Task: estimate the HISS result for H-containing Pt_Si complex near the SiO2/Si(001) interface (model no. 3) (located in Si, interface 1 at a distance of 3.4 Å) (remark: one site in one model; the passivant doesn't stay bonded at the defect; not checked against measurements).
Answer: +1/0 CTL with respect to the VBM of Si 0.44 eV and 0/-1 CTL with respect to the VBM of Si 0.60 eV

Q: What does optB86b-vdW on r²SCAN geometries give for Ga migration by the vacancy mechanism in RuSi (Pm-3m) (on Si's site, paired with a vacancy of Si, rich limits set by the pure elements or spontaneous vacancies, ignoring other compounds) (remark: the same calculation in r2SCAN missed its lab check; may not be converged with the cell's size; diffusion in real samples may be far faster)?
A: The diffusion activation energy at the equilibrium vacancy concentration under Ru-rich conditions is 1.78 eV and the diffusion activation energy at the equilibrium vacancy concentration under Si-rich conditions is 2.38 eV.

Task: estimate the PBEsol on HSE06 geometries result for silicon at the hafnium position next to tin at the hafnium position in monoclinic hafnium oxide (charge +1, spin 1/2, about C1 symmetry, nucleus: Si with 4 O at 1.64 to 1.67 Å, part of the defect, 2.84 Å from the atom with the most spin).
Answer: ∫(ρ↑ − ρ↓) dV over the atom's Voronoi cell -0.003 electrons

Task: estimate the r²SCAN on r²SCAN+rVV10 geometries result for a C atom (in C6H18N3Zr; bonded to 2 H, N and C; one of 2 alike) of the adsorbed product of the step N-Zr(NEtMe)3* + NH3 → N-Zr(NH2)(NEtMe)2* + HNEtMe (earlier: Zr(NEtMe)4 binds at N-H and loses NEtMe as HNEtMe) on (0001) surface of β-Si3N4 with NH2 and NH coverages of 6.0 and 6.0 nm⁻² (adsorbed at a surface density of 0.67 × 10¹⁴ per cm²) (remark: the product may have lower forms).
Answer: net Bader charge of the carbon atom in the ground state 0.42 e, q_Bader(C) with the core hole (hole charge included) -0.71 e, adsorbate's uptake of Bader electrons in response to core ionisation (overstates the charge transfer) 0.11 and initial-state ΔBE(C 1s) range across like atoms (max − min) 0.17 eV

Task: estimate the optB88-vdW//rev-vdW-DF2 result for hydrogen-assisted abstraction MoOCl3* + H* → MoOCl2* + HCl* on Mo(110) precovered with 10.7 H per nm² (A = 1.12 nm²) (remark: the same calculation in rev-vdW-DF2 missed its lab check on clean surfaces' barriers; it may split as it lands; the barrier may be too high, as the path starts above the reactants' lowest state; the path's real top is probably higher; only an estimate, as no saddle converged).
Answer: activation energy relative to the separately adsorbed reactants 2.30 eV

Q: What does DD-RSH-CAM give for strontium at the gallium position in indium gallium zinc oxide (ZnInGaO4) (R3m)?
A: The Sr displacement from the ideal lattice site, charge state +1 is 0.33 Å.

Task: estimate the TASK result for the V_O + 2H defect close to the orthorhombic Hf0.5Zr0.5O2(100)/amorphous SiO2 interface (within orthorhombic-phase Hf0.5Zr0.5O2 at a distance of 1.8 Å from interface 1) (remark: one site in one model; the passivant doesn't stay bonded at the defect; the defect moves or rebonds away from this site; the same calculation in HSE06 missed its lab check).
Answer: thermodynamic transition level (+4/0) with respect to the valence band maximum of orthorhombic Hf0.5Zr0.5O2 2.94 eV

Task: estimate the HSE06 hybrid DFT result for zirconium at the silicon position next to a silicon vacancy in α-quartz silica (P3_221) (total magnetic moment 0 μB for q = 0 and 1 μB for q = -1).
Answer: offset ΔQ of the potential energy curve minima for charge states 0 and -1 9.52 amu^½ Å and largest atomic displacement between the 0 and -1 charge states 1.33 Å

Q: What does LAK on r²SCAN geometries give for La_Sr-doped cubic SrTiO3 (Pm-3m) at 3.7% Sr-site occupancy (6.2×10^20 cm^-3) (neutral dopants in a periodic supercell, undoped r2SCAN lattice parameters, without SOC) (remark: not checked against measurements; forms that distort the whole host were lower)?
A: The Fermi velocity relative to that of the undoped band, corrected for supercell zone folding is 0.99, the spectral weight of the unfolded band at the Fermi surface is 99 %, the relative La weight in the band's Fermi-surface states is 0.2 % and the replaced-atom character of the undoped band at the Fermi surface is 0.1 %.

Q: What does HISS give for arsenic at the silicon position next to scandium at the silicon position in 4H-silicon carbide (at the h site of Si and the k site of Si, spin moment 1 μB in charge state +1 and 0 μB in charge state 0) (remark: such values missed their lab check)?
A: The vertical transition energy for radiative electron capture, initial charge state +1 is 2.72 eV and the Franck-Condon photoionization energy for hole release from charge +1 is 0.96 eV.

Task: estimate the RPBE//rev-vdW-DF2 result for HfCpCl3 adsorbed on Hf/N-terminated HfN(100) (remark: the same calculation in rev-vdW-DF2 missed its lab check).
Answer: adsorption energy (negative values indicate binding) -1.44 eV and formation energy referenced to solid Hf and gas-phase CH4, HCl and H2 -0.18 eV

Q: What does DD-PBE0 give for H interstitial in amorphous In-Si-Zn-O (In:Si:Zn = 3:1:2) (number of atoms: 145, sample index: 2, Fermi level: CBM, reference: ½H2) (remark: a learned potential made the glass; not checked against measurements)?
A: The E_f at the most stable site (q = +1) is -0.62 eV and the formation energy of the charge -1 defect at its most stable site, with only hydrides counted in the -1 state is -0.08 eV.

Q: What does r²SCAN-D4/SMD//B3LYP-D4 give for the aqueous-phase reaction SiH3-SiH3 + OH⁻ (Si–Si cleavage, Si cluster model) (plus 2 explicit H2O, etchant conc. 1 M, proceeding associatively) (remark: this method missed its lab check)?
A: The free energy of the pre-reaction complex with respect to the isolated reactants at 25 °C is 28.2 kJ mol⁻¹, the Gibbs free energy of the first transition state (Si-O bond formation) relative to the separated reactants at 25 °C is 37.8 kJ mol⁻¹, the ΔG(INT1, adduct) at 25 °C relative to separated reactants is 26.5 kJ mol⁻¹, the ΔG(separated reactants → Int2) at 25 °C, with the bond cleaved and a new substituent on the central atom is 14.6 kJ mol⁻¹, the G(TS3, H transfer) − G(isolated reactants) at 25 °C is 8.6 kJ mol⁻¹ and the Gibbs free energy of the product complex relative to the separated reactants at 25 °C is -78.3 kJ mol⁻¹.

Task: estimate the rev-vdW-DF2//r²SCAN+rVV10 result for the reaction 1/2 I2(g) → I(surface) on clean Rh(100) surface after uptake of 3.5 I atoms/nm² (cell area 1.15 nm²) (remark: r2SCAN+rVV10 missed its lab check; r2SCAN+rVV10's magnetism here may be an artefact).
Answer: ΔEr averaged over coverage from 0 to this value -2.65 eV and average reaction energy from 0.9 per nm² to this coverage -2.63 eV

Q: What does HSE06 hybrid DFT give for vacant O site near the boundary between non-crystalline ZrO2 and non-crystalline SiO2 (at a depth of 0.6 Å in amorphous ZrO2 from interface 2, with 1 Si and 2 Zr nearest neighbors) (remark: one site in one model; the glass itself may hold the carrier; the defect moves or rebonds away from this site; includes a wider rearrangement of the stack; a lower structure may be missing; this method missed its lab check)?
A: The +2/0 CTL referenced to the VBM of amorphous ZrO2 is 4.37 eV, the thermodynamic transition level (+2/0), energy below the conduction band minimum of amorphous ZrO2 is 0.70 eV, the +2/0 CTL referenced to the VBM of amorphous SiO2 is 4.84 eV and the thermodynamic transition level (+2/0), energy below the conduction band minimum of amorphous SiO2 is 2.64 eV.

Q: What does G₀W₀@r²SCAN + r²SCAN relaxation energies give for the silver interstitial in α-gallium oxide (R-3c) (remark: a lower state may be missing; less sure for a partly filled d or f shell; the host's gap may be too narrow; not converged with the cell's size; not checked against measurements)?
A: The transition level ε(+2/+1) measured from the VBM is 1.96 eV.

Task: estimate the DD-PBE0 on HSE06 geometries result for scandium at the yttrium position in C-type yttrium oxide (charge +1, spin 1/2, on the Y site with 6 O at a mean 2.28 Å, about C1 symmetry, nucleus: O with 4 Y at 2.22 to 2.40 Å, 2.88 Å from the atom with the most spin).
Answer: ¹⁷O isotropic hyperfine coupling constant -13.0 MHz, ¹⁷O anisotropic hfi parameter (A∥ − a)/2 -13.3 MHz, ¹⁷O nuclear quadrupole coupling e²Qq/h -1.46 MHz and ∫(ρ↑ − ρ↓) dV over the atom's Voronoi cell 0.077 electrons

Task: estimate the RPBE result for NH2 adsorbed on TiN(111), with a full layer of F in the places of the next N (coverage 1.08 per nm², intact) (remark: not checked against measurements; an idealized termination; a bond of the surface opens).
Answer: E_ads (negative for stable adsorption) -1.18 eV

Q: What does rev-vdW-DF2 give for Al2(NiPr2)2H4 in the solid state (crystal of discrete molecules packed in C2/c, 2 f.u. in the primitive cell) (remark: this method missed its lab check on differences between like compounds; melting and decomposition are ignored; this method overstates metal-organics' vapor pressures, on average over tenfold; this functional's sublimation energies depend on the pseudopotentials)?
A: The log₁₀(P_sat/Pa) at 125 °C is 0.5.

Task: estimate the LDA on r²SCAN+rVV10 geometries result for a free-standing (101) film of 6 cation layers cut from tetragonal (P42/nmc) HfO2 (indexed on a 3.6 × 3.6 × 5.2 Å cell, with 2 H2O taken up on each face, doped with 1 La for Hf and 1 interstitial H per 45 Å² cell, dopants in the second cation layer at the face with the lower vacuum level before doping) (remark: the same calculation in r2SCAN+rVV10 missed its lab check; the doped film is only metastable).
Answer: segregation energy relative to the film center (negative if favorable) 0.333 eV per La

Q: What does HSE06 hybrid DFT give for polar orthorhombic (Pca21) Hf0.5Zr0.5O2 with Sc on 12.5% of the cation sites and W on 6.25% of the cation sites (stress-free, one quasi-random Hf13Zr13Sc4W2O64 cell, single domain, axis 1 the long one and 3 along the polarization as counted from fluorite) (remark: not checked against measurements)?
A: The stiffness matrix element C44 is 86 GPa, the stiffness matrix element C55 is 68 GPa and the stiffness matrix element C66 is 110 GPa.

Q: What does rev-vdW-DF2 give for CH3CHI adsorbed on the (111) face of iridium after preadsorption of 1.9 C5H4CH3 groups per nm² (A = 1.61 nm²)?
A: The smallest bond length between C of the adsorbate and Ir of the surface is 2.03 Å, the smallest bond length between I of the adsorbate and Ir of the surface is 2.73 Å, the longest C-H bond length in the adsorbate is 1.11 Å, the d_C–C of the adsorbed species is 1.51 Å and the intra-adsorbate C–I bond length is 2.34 Å.

Q: What does r²SCAN on r²SCAN+rVV10 geometries give for the reaction Si-Si + HCl → Si-Cl + H-Si of one molecule with one Si-Si bond in a-SiOₓ (x = 1.75, Si40O70 model) (one typical bond, r = 2.34 Å, attacked Si with CN_O = 3 and CN_Si = 1, leaving Si with CN_O = 3 and CN_Si = 1, leaving-atom angles to the bond 102°/115°/120°) (remark: not checked against measurements; the glass is a bond-switching model)?
A: The energy of the unreacted molecule adjacent to the bond vs. the isolated molecule and guest-free glass is 0.03 eV.

Task: estimate the transition-state theory with Eckart tunneling on ωB97M-V//ωB97X-D3(BJ) result for the oxidative addition reaction NiCl2 + N2H4 → Ni(NH2)2Cl2 in the gas phase (remark: this method missed its lab check on rates; spin-contaminated; needs a change of spin, so may be far slower; may be far slower at low pressure; the pair may be trapped as a complex).
Answer: log10 k (k in cm³ molecule⁻¹ s⁻¹, 100 °C, triplet path, high-pressure limit) -26.3, log10 k (k in cm³ molecule⁻¹ s⁻¹, 200 °C, triplet path, high-pressure limit) -23.3, log10 k (k in cm³ molecule⁻¹ s⁻¹, 300 °C, triplet path, high-pressure limit) -21.3 and log10 k (k in cm³ molecule⁻¹ s⁻¹, 400 °C, triplet path, high-pressure limit) -19.9